With GGA-PBEsol, we obtain for sulfur at the phosphorus position (SP) in Ni₃P (#1) (1 in 8) (remark: doubtful: the average over energy may be far from the value at the Fermi level itself, and can even change the other way) a density of electronic states g(E) within roughly 0.4 eV on either side of the Fermi level of 0.651 states/eV per atom.

With r2SCAN+rVV10, we obtain for arsenic at the bismuth position (AsBi) in Bi₂Pt₂O₇ (#227) (1 in 8) a substitution energy E_sub of 0.73 eV.

Calculations on a neutral zinc-site vacancy (VZn) in Pd₈Zn₂As (#71) (33-atom cell, from the pure elements) with r²SCAN yield a formation energy E_f of 2.58 eV.

Calculations on lanthanum at the potassium position (LaK) in KNbO₃ (#6) (1 in 6) with DFT-LDA yield a computed max. energy gap near EF of 1.820 eV and a computed energy separation between the highest filled and lowest empty states of 0.000 eV.